Computed values

Crystal & Case & Method & Remark & Number of severed backbonds in the slab cell \\
\hline
initially bare W(110), after adsorbing 7.1 Br per nm² & 0.85 nm² cell & r2SCAN+rVV10 & - & 0 \\
initially bare GaN(10-10), after replacing 2 N by 3 O at 6.1 places per nm² & 0.99 nm² cell & r2SCAN+rVV10 & - & 0 \\
initially bare In0.5Ga0.5As(110), after adsorbing 5.5 Cl per nm² & 1.46 nm² cell & r2SCAN+rVV10 & a rebuilt layer, which a real surface needn't reach; the alloy is an ordered stand-in & 8 \\
initially bare rutile TiO2(110), after replacing 2.6 O per nm² by S & 1.15 nm² cell & r2SCAN+rVV10 & sensitive to the slab's thickness & 0 \\
initially clean Si(111)-(2×2) adatom–rest-atom surface after adsorption of 3.9 Cl atoms per nm² & 1.53 nm² cell & r2SCAN+rVV10 & - & 0 \\
(0001) surface of α-quartz SiO₂ with 9.7 F per nm², then 1.4 HF per nm² adsorbed & 1.44 nm² cell & r2SCAN+rVV10 & a rebuilt layer, which a real surface needn't reach & 2 \\
Co(0001) surface carrying 4.8 adsorbed hydrogen atoms per nm², with no termination before adsorption & 0.63 nm² cell & r2SCAN+rVV10 & - & 0 \\
initially clean Cu₂O(111) with 0.8 adsorbed HCl molecules per nm² & 1.24 nm² cell & r2SCAN+rVV10 & a rebuilt layer, which a real surface needn't reach; its electronic state is in doubt & 17 \\
Ru(101̄0) surface carrying 13.1 adsorbed hydrogen atoms per nm², with no termination before adsorption & 0.92 nm² cell & r2SCAN+rVV10 & r2SCAN+rVV10's magnetism here may be an artefact & 0 \\
initially bare Nb(110), after adsorbing 13.0 I per nm² & 0.92 nm² cell & r2SCAN+rVV10 & a rebuilt layer, which a real surface needn't reach & 14 \\
(101̄0) face of β-Si₃N₄, initially adsorbate-free, following HBr uptake of 1.5 molecules/nm² & 1.32 nm² cell & r2SCAN+rVV10 & a rebuilt layer, which a real surface needn't reach & 3 \\
amorphous Si₂N₂O surface carrying 1.7 NH₂, 3.4 OH and 3.4 NH per nm², with 0.8 HF per nm² adsorbed & 1.18 nm² cell & r2SCAN+rVV10 & a rebuilt layer, which a real surface needn't reach; one patch of a glass that a learned potential made; the starting surface has a lower form & 3 \\
rutile-type GeO₂(110) slab with 8.4 HCl per nm² adsorbed on its originally bare surface & 1.07 nm² cell & r2SCAN+rVV10 & sensitive to the slab's thickness & 0 \\
initially clean α-Al₂O₃(11̄02) surface after adsorption of 8.2 HBr molecules per nm² & 1.22 nm² cell & r2SCAN+rVV10 & a rebuilt layer, which a real surface needn't reach & 8 \\